Ca2InBi5 [I4/mmm], neutral antisite In on the Bi sublattice (next to 8 Bi and 4 Ca), supercell of 32 atoms | r²SCAN+SOC | electronic density of states near the Fermi level (within about 0.4 eV) 0.471 states/eV per atom